Relaxed structures from a DFT study of Mo on N's site in free-standing monolayer h-BN

They can include metastable forms and reference structures, such as a clean host or a free molecule. Learned potentials proposed many of the starting structures, and made any amorphous part.

A slab (B81MoN80, charge -1, net moment 2 μB), relaxed in rev-vdW-DF2:
162
Lattice="22.5838 0 0 -11.2919 19.5581 0 0 0 16" pbc="T T F"
B 11.292 6.518 6.75
N 11.292 7.968 6.746
B 10.036 8.693 6.749
B 12.548 8.693 6.748
N 15.057 10.142 6.747
N -3.764 12.314 6.747
B -2.509 13.039 6.748
B 7.521 -0.001 6.834
B 10.035 -0.001 6.777
B 12.549 -0.001 6.788
N 7.525 1.448 6.838
N 10.036 1.448 6.774
N 12.548 1.448 6.784
B 8.777 2.171 6.797
B 11.292 2.171 6.77
B 13.807 2.17 6.814
N 8.78 3.62 6.788
N 11.292 3.621 6.76
N 13.804 3.62 6.801
B 7.52 4.342 6.825
B 10.034 4.344 6.764
B 12.549 4.343 6.769
B 15.064 4.342 6.839
N 7.525 5.793 6.801
N 10.036 5.794 6.754
N 12.548 5.794 6.757
N 15.059 5.793 6.809
B 6.265 6.514 6.825
B 8.778 6.517 6.766
B 13.805 6.517 6.77
B 16.318 6.514 6.83
N -3.761 7.966 6.834
N 3.761 7.966 6.837
N 6.271 7.967 6.787
N 8.781 7.968 6.754
N 13.803 7.968 6.754
N 16.313 7.966 6.785
B -5.014 8.689 6.789
B -2.505 8.687 6.828
B 2.505 8.687 6.834
B 5.014 8.689 6.796
B 7.524 8.691 6.762
B 15.06 8.691 6.758
N -5.017 10.14 6.757
N -2.508 10.14 6.779
N 0 10.14 6.795
N 2.508 10.14 6.789
N 5.017 10.141 6.772
N 7.527 10.142 6.758
N 10.037 10.143 6.755
N 12.547 10.143 6.753
B -6.272 10.867 6.75
B -3.762 10.864 6.758
B -1.254 10.863 6.774
B 1.254 10.863 6.781
B 3.762 10.864 6.775
B 6.271 10.867 6.768
B 8.782 10.869 6.767
B 11.292 10.871 6.769
B 13.802 10.869 6.758
N -6.273 12.316 6.757
N -1.255 12.314 6.752
N 1.254 12.314 6.762
N 3.763 12.315 6.77
N 6.273 12.316 6.782
N 8.782 12.317 6.798
N 11.292 12.318 6.807
N 13.801 12.317 6.783
B -7.529 13.045 6.788
B -5.019 13.041 6.758
B 0 13.038 6.754
B 2.509 13.039 6.768
B 5.019 13.041 6.787
B 7.528 13.045 6.812
B 10.037 13.048 6.837
B 12.546 13.048 6.828
N -7.529 14.491 6.833
N -5.019 14.489 6.778
N -2.51 14.488 6.752
N 0 14.487 6.753
N 2.509 14.488 6.775
N 5.019 14.489 6.812
B -6.276 15.218 6.828
B -3.766 15.214 6.774
B -1.255 15.212 6.755
B 1.255 15.212 6.767
B 3.765 15.214 6.804
N -3.765 16.661 6.795
N -1.255 16.66 6.762
N 1.255 16.66 6.775
N 3.765 16.661 6.827
B -2.512 17.385 6.781
B 0 17.385 6.769
B 2.512 17.385 6.805
N -2.511 18.833 6.79
N 0 18.833 6.772
N 2.511 18.833 6.813
B 15.062 -0.001 6.862
N 15.059 1.447 6.863
B 6.263 2.169 6.907
B 16.321 2.169 6.932
N 6.27 3.62 6.896
N 16.314 3.62 6.916
N 5.015 5.793 6.896
N 17.568 5.793 6.905
B -3.755 6.512 6.911
B 3.755 6.512 6.907
N -1.253 7.965 6.879
N 1.253 7.966 6.88
B 0 8.687 6.851
N 7.528 14.491 6.861
N 10.037 14.491 6.914
N 12.546 14.491 6.903
B -8.785 15.223 6.909
B 6.276 15.218 6.861
B 8.784 15.223 6.93
N -6.275 16.663 6.878
N 6.274 16.663 6.913
B -5.023 17.388 6.851
B 5.023 17.387 6.885
N -5.022 18.834 6.88
N 5.021 18.833 6.913
B 5.008 0 6.981
B 17.575 0 7.011
N 5.017 1.447 6.995
N 17.567 1.447 7.022
B 5.006 4.339 6.966
B 17.577 4.339 6.981
N -2.507 5.794 7
N 2.507 5.794 6.995
B -1.25 6.51 6.982
B 1.25 6.51 6.981
B 11.292 15.226 6.98
N -8.782 16.663 6.999
N 8.782 16.663 7.021
B -7.533 17.394 6.982
B 7.533 17.394 7.01
B 3.752 2.165 7.146
N 3.765 3.623 7.107
N 18.818 3.623 7.124
B 2.496 4.339 7.146
N 0 5.792 7.065
N 11.292 16.659 7.122
N -7.531 18.835 7.065
N 7.531 18.835 7.091
B 18.832 2.166 7.167
B -2.496 4.34 7.156
B -10.036 17.4 7.155
B 10.037 17.4 7.166
B 2.502 0.005 7.279
B 20.083 0.005 7.297
B 0 4.337 7.279
N 2.526 1.449 7.364
N 20.059 1.45 7.381
N -1.262 3.636 7.371
N 1.263 3.636 7.365
N -10.029 18.82 7.371
N 10.03 18.82 7.381
B 1.32 2.211 7.807
B 21.267 2.212 7.815
B 11.295 19.484 7.815
Mo 0.006 1.452 9.254
